First-principles data

compound  symmetry  system  theory  remark  result
CrPd3Au  C2/c  (001) surface, 4.5 Å film  DFT-HSE06  not the ground state  D(E) averaged from about 0.2 eV below to about 0.2 eV above EF 0.214 states/eV per atom; degree of spin polarisation around EF 6.02 %; largest single-site spin moment (m_max) 3.646 Bohr magnetons
CuTi3 (110)  P4/mmm  t_film = 6.1 Å  DFT-HSE06  -  D(E) averaged from about 0.2 eV below to about 0.2 eV above EF 0.924 states/eV per atom
AlFeGe (001)  P4/nmm  t_film = 16.4 Å  HISS  -  D(E) averaged from about 0.2 eV below to about 0.2 eV above EF 0.299 states/eV per atom
Al2FeMn (110)  Cmcm  t_film = 4.1 Å  DFT-r2SCAN  -  D(E) averaged from about 0.2 eV below to about 0.2 eV above EF 0.575 states/eV per atom; degree of spin polarisation around EF -26.51 %; largest single-site spin moment (m_max) 3.436 Bohr magnetons
CuLa4Mg (101)  P4/mmm  t_film = 10.6 Å  EV93  -  D(E) averaged from about 0.2 eV below to about 0.2 eV above EF 1.301 states/eV per atom
ZnAuPdSc  F-43m  -  mTASK  -  D(E) averaged from about 0.2 eV below to about 0.2 eV above EF 0.402 states/eV per atom; average Fermi velocity 8.285 10⁵ m/s
CuNiY  -  film, in (110) orientation,, film thickness ~9 Å, plane indexed on the ordered lattice, Ag replacing the outermost Cu atoms  DFT-r2SCAN  -  D(E) averaged from about 0.2 eV below to about 0.2 eV above EF 0.591 states/eV per atom
Pd5AgZn4  P4/mmm  -  AM05  -  D(E) averaged from about 0.2 eV below to about 0.2 eV above EF 0.240 states/eV per atom
InPt2Ca2 (010)  C2/c  t_film = 8.5 Å  DFT-PBEsol  -  D(E) averaged from about 0.2 eV below to about 0.2 eV above EF 0.451 states/eV per atom
FeSr2O3Br  P4/nmm  atomically thin sheet, 1L nanosheet  BEEF-vdW  -  D(E) averaged from about 0.2 eV below to about 0.2 eV above EF 0.290 states/eV per atom; degree of spin polarisation around EF -71.28 %; largest single-site spin moment (m_max) 3.656 Bohr magnetons
B2 VRu  Pm-3m  -  SOGGA  -  D(E) averaged from about 0.2 eV below to about 0.2 eV above EF 1.641 states/eV per atom; average Fermi velocity 3.001 10⁵ m/s
Pt7Cu5  C2/m  (010) surface, 12.1 Å film  DFT-PBEsol  -  D(E) averaged from about 0.2 eV below to about 0.2 eV above EF 1.130 states/eV per atom
Ni3W (100)  I4/mmm  t_film = 5.3 Å  DFT-PBEsol  -  D(E) averaged from about 0.2 eV below to about 0.2 eV above EF 1.077 states/eV per atom
iridium monoboride  Pnma  -  DFT-PBEsol  -  D(E) averaged from about 0.2 eV below to about 0.2 eV above EF 0.119 states/eV per atom
Al2Cu2Ni  -  film, in (010) orientation,, ~7 Å thick ({001} of the parent tetragonal lattice), outermost Al replaced by Ga  DFT-HSE06  -  D(E) averaged from about 0.2 eV below to about 0.2 eV above EF 0.266 states/eV per atom
GaRhSr (100)  P4/nmm  t_film = 17.4 Å  HISS  -  D(E) averaged from about 0.2 eV below to about 0.2 eV above EF 0.353 states/eV per atom